At the rev-vdW-DF2 level, trigonal HfSi₂S₆ in P3̄1m shows a hole mass (harmonic mean over directions) of 0.752 m_e, a shear modulus (Hill average) of 20.51 GPa, a Young's modulus (Hill average) of 52.67 GPa, a highest zone-centre vibration of the computed cell of 466.5 cm⁻¹, an energy of mixing from SiS2 and HfS2 in the P-3m1 structure of 95.76 meV/atom and a Poisson's ratio (Hill average) of 0.284.

At the LDA (VWN) level, hexagonal PrAuGe in P6₃mc shows a net moment of 0.69 μB per atom.

At the PET-OMAD-S (machine-learned potential) level, hexagonal Hf₂N₂Se in P6₃/mmc shows a lowest optical phonon at the zone centre (negative if imaginary) of 52.82 cm⁻¹, a mean lattice thermal conductivity at 300 K of 18.52 W/(m K), a lattice thermal conductivity across the c axis at 300 K of 23.45 W/(m K), a lattice thermal conductivity along the c axis at 300 K of 8.662 W/(m K) and a mean lattice thermal conductivity at 300 K with a single isotope of each element of 20.58 W/(m K).

According to GGA-PBEsol, tetragonal Cs₂CaMgP₂ in P4̄m2 has a bulk modulus of 25 GPa.

At the optB88-vdW level, trigonal TiSnTaSe₆ in P3m1 (remark: doubtful: it includes the strain energy of another functional's geometry) shows an energy of formation of -0.73 eV per atom.

According to HSE, trigonal Y₂CN₂O₂ in P3̄m1 (+6.75% shear strain between [11-20] and [1-100]) has a calculated smallest direct gap of 5.158 eV.

According to PET-OMAD-S (machine-learned potential), β-NaN₃ has an energy of formation of -0.20 eV per atom. Experiment gives it a formation enthalpy of 21.7 kJ/mol (298.15 K).

At the MACE-MPA-0 (machine-learned potential) level, tetragonal Co₂HfGa in P4/mmm (+1.5% biaxial strain in the (001) plane) shows an energy relative to the unstrained cell of 3.415 meV/atom and a mean in-plane stress, positive in tension of 2.641 GPa.

At the GGA-PBEsol level, ZnBiS2Cl in C2/m (remark: without LO-TO splitting) shows a top optical phonon of 335 cm⁻¹.

According to vdW-DF2, tetragonal BeHg₄Se₅ in I4̄ (+2% biaxial strain in the (001) plane, other dimensions held) has a lowest optical phonon at the zone centre (negative if imaginary) of 16.10 cm⁻¹.

According to r²SCAN, rhombohedral RbSnP in R3m has a mean electron mass of 0.15 electron masses.

According to HSE12s, monoclinic LaZn₂Ge₂ in C2/m has a calculated band gap of 0.00 eV.

At the TM level, cubic MgY₃N in Pm3̄m shows a volume of 22.9 Å³ per atom.

According to LDA, Ca2Ru in Fm-3m has a density of states within about 0.2 eV of the Fermi level of 0.863 states/eV per atom, a mean Fermi velocity of 1.379 10⁵ m/s, a shear modulus (Hill average) of 19.08 GPa, a Young's modulus (Hill average) of 50.39 GPa, an elastic constant C11 of 97.80 GPa and an elastic constant C12 of 21.34 GPa.

At the GGA-PBEsol level, Y2ScCuAg2O6 in C2 (remark: doubtful) shows a hole mass (harmonic mean over directions) of 2.723 m_e.

At the rVV10 level, triclinic SeOF₂ in P1 (at 1 GPa) shows a longest distance from O to its first shell of neighbours of 1.618 Å and a change in volume of -6.789 %.